Within G0W0@ωB97X-D3(BJ)//ωB97X-D3(BJ), gaseous AlCl(NH3) (name: amminechloroaluminium) (remark: not checked against measurements) is found to have a binding energy of occupied level 2 (counted from the highest, with levels of like energy grouped) of 11.0 eV, a binding energy of occupied level 3 (counted from the highest, with levels of like energy grouped) of 12.4 eV, a binding energy of occupied level 4 (counted from the highest, with levels of like energy grouped) of 14.6 eV, a binding energy of occupied level 5 (counted from the highest, with levels of like energy grouped) of 18.4 eV, a binding energy of occupied level 6 (counted from the highest, with levels of like energy grouped) of 23.6 eV and a binding energy of occupied level 7 (counted from the highest, with levels of like energy grouped) of 29.4 eV.
gaseous SbOBr (name: bromooxoantimony) was studied in G0W0@ωB97X-D3(BJ)//ωB97X-D3(BJ) (remark: not checked against measurements), where its binding energy of occupied level 2 (counted from the highest, with levels of like energy grouped) equals 10.8 eV, its binding energy of occupied level 3 (counted from the highest, with levels of like energy grouped) equals 11.9 eV, its binding energy of occupied level 4 (counted from the highest, with levels of like energy grouped) equals 12.1 eV, its binding energy of occupied level 5 (counted from the highest, with levels of like energy grouped) equals 12.9 eV, its binding energy of occupied level 6 (counted from the highest, with levels of like energy grouped) equals 17.3 eV and its binding energy of occupied level 7 (counted from the highest, with levels of like energy grouped) equals 24.3 eV.